Computed values

| crystal | space group | case | method | remark | result |
|---|---|---|---|---|---|
| Pt₄CoFe₅ | Pmmm, no. 47 | point defect Ni_Co, 1 in 4 | DFT-r2SCAN | - | electronic DOS in a window of about ±0.4 eV centered on the Fermi energy 0.649 states/eV per atom; spin polarization ratio near the Fermi energy -61.93 %; total spin magnetic moment of the cell 75.13 Bohr magnetons; largest atomic spin magnetic moment 3.315 Bohr magnetons |
| Al₄Ni₃Pt | I4/mmm, no. 139 | point defect Vac_Al⁰ (next to 6 Al, 6 Ni and 2 Pt), 32-atom cell | DFT-r2SCAN | - | electronic DOS in a window of about ±0.4 eV centered on the Fermi energy 0.445 states/eV per atom |
| Ru₂O₅ | C2/c, no. 15 | - | DFT (LDA) | - | electronic DOS in a window of about ±0.4 eV centered on the Fermi energy 0.625 states/eV per atom |
| IrTaSi | Pnma, no. 62 | point defect Cd_Ta, 1 in 8 | DFT-r2SCAN | - | electronic DOS in a window of about ±0.4 eV centered on the Fermi energy 0.343 states/eV per atom |
| Sn₂In₂AgAu₇ | C2/m, no. 12 | point defect Ga_Sn, 1 in 4 | DFT-r2SCAN | doubtful | electronic DOS in a window of about ±0.4 eV centered on the Fermi energy 0.347 states/eV per atom |
| AgIrMo₅Ti | Pmm2, no. 25 | - | r2SCAN+SOC | - | electronic DOS in a window of about ±0.4 eV centered on the Fermi energy 0.927 states/eV per atom |
| rock-salt InAs | Fm-3m | P substituting for As, 1 in 16 | DFT-PBEsol | - | electronic DOS in a window of about ±0.4 eV centered on the Fermi energy 0.551 states/eV per atom |
| CuPd₃Y₄ | Pmm2, no. 25 | point defect Sr_Y (next to 7 Pd), 1 in 16 | r2SCAN+SOC | - | electronic DOS in a window of about ±0.4 eV centered on the Fermi energy 0.642 states/eV per atom |
| Ca2Ag4Zn3Al | C222 | Cd substituting for Zn (8-fold site), 1 in 9 | DFT-HSE06 | doubtful | electronic DOS in a window of about ±0.4 eV centered on the Fermi energy 0.343 states/eV per atom |
| Nb₂TaGe₆ | C222, no. 21 | - | HISS | - | electronic DOS in a window of about ±0.4 eV centered on the Fermi energy 0.264 states/eV per atom |
| Mo₄C₃Si | Pmm2, no. 25 | point defect B_C (site 2 of 3), 16.7% B | r2SCAN+SOC | - | electronic DOS in a window of about ±0.4 eV centered on the Fermi energy 0.417 states/eV per atom |
| Zn₂Hf₃Y₂ | R3m, no. 160 | point defect Al_Zn (next to 4 Hf, 4 Y and 3 Zn), 1 in 8 | DFT-PBEsol | - | electronic DOS in a window of about ±0.4 eV centered on the Fermi energy 0.717 states/eV per atom |